{"compound": "Al(CH3CH(CH2)CH3)2(EtCp) adsorbed on Al/Ir-terminated IrAl(110)", "method": "rev-vdW-DF2", "nearest surface Ir distance from adsorbate Al [angstrom]": 2.44, "minimum Al(ads)-Al(surf) bond distance [angstrom]": 2.60, "nearest surface Ir distance from adsorbate C [angstrom]": 2.21, "nearest surface Al distance from adsorbate C [angstrom]": 2.34, "largest Al-C bond length inside the adsorbate [angstrom]": 2.51, "longest C-C bond length in the adsorbate [angstrom]": 1.56}